First-principles data

compound; symmetry; method; theoretical band gap [eV]
GeSc2SeTe3; Imm2; DFT (PBE); 0.16